Calculations on a complex of a substitutional Si impurity at the Hf site and a substitutional Ta impurity at the Hf site in HfO2 (Pca21, #29) (most stable configuration of each charge state) with DFT-HSE06 (remark: the supercell may bias an open shell's anisotropy; not checked against measurements) yield a P_min (q = -2, E_F at VBM), lowest principal value of the elastic dipole tensor P_ij (P > 0 for expansion) of 5.0 eV, an intermediate principal value of the elastic dipole tensor (positive = expansive) for charge state -2, Fermi level at the VBM of 6.6 eV and a P_1 in the -2 charge state for E_F = E_v (elastic dipole principal values ordered P_1 ≥ P_2 ≥ P_3, positive for dilatation of the crystal) of 16.0 eV.
Calculations on a complex of a substitutional Cl impurity at the O site and a substitutional Nb impurity at the Zr site in monoclinic ZrO2 (most stable configuration of each charge state) with DD-r²SCAN (remark: the supercell may bias an open shell's anisotropy; not checked against measurements) yield a P_min (q = +1, E_F at VBM), lowest principal value of the elastic dipole tensor P_ij (P > 0 for expansion) of -6.0 eV, an intermediate principal value of the elastic dipole tensor (positive = expansive) for charge state +1, Fermi level at the VBM of 0.5 eV and a P_1 in the +1 charge state for E_F = E_v (elastic dipole principal values ordered P_1 ≥ P_2 ≥ P_3, positive for dilatation of the crystal) of 17.6 eV.
Calculations on a complex of a substitutional Ca impurity at the Ga site and a H interstitial defect in α-GaN (most stable configuration of each charge state) with DD-r²SCAN (remark: not checked against measurements) yield a P_min (q = 0), lowest principal value of the elastic dipole tensor P_ij (P > 0 for expansion) of 14.7 eV, an intermediate eigenvalue of the elastic dipole tensor in charge state 0 (positive for lattice expansion) of 17.5 eV and a P_1 in the 0 charge state (elastic dipole principal values ordered P_1 ≥ P_2 ≥ P_3, positive for dilatation of the crystal) of 18.4 eV.
Calculations on interstitial Pd in θ-Al2O3 (C2/m) (in the lowest form on its migration path) with DFT-PBEsol (remark: a rival form or path lies close; not checked against measurements) yield a P_min (q = +2, E_F at VBM), lowest principal value of the elastic dipole tensor P_ij (P > 0 for expansion) of 1.3 eV, an intermediate principal value of the elastic dipole tensor (positive = expansive) for charge state +2, Fermi level at the VBM of 17.9 eV and a P_1 in the +2 charge state for E_F = E_v (elastic dipole principal values ordered P_1 ≥ P_2 ≥ P_3, positive for dilatation of the crystal) of 33.9 eV.